With DFT-HSE06, we obtain for an O-vacancy defect near the Hf0.5Zr0.5O2(100) (orthorhombic)/SiO2 (amorphous) interface (interface 1, 5.9 Å deep in orthorhombic Hf0.5Zr0.5O2, 1 bonds to Hf and 2 to Zr) (remark: one site in one model; this method missed its lab check) a vertical level above valence band of orthorhombic Hf0.5Zr0.5O2 (charge +2 to +1) of 4.81 eV, a relaxation energy after the vertical transition from charge +2 to +1 of 1.17 eV, a vertical level above valence band of orthorhombic Hf0.5Zr0.5O2 (charge +1 to +2) of 2.43 eV, a relaxation energy after the vertical transition from charge +1 to +2 of 1.21 eV and a configuration coordinate displacement ΔQ for the +2/+1 transition of 3.7 amu^½ Å.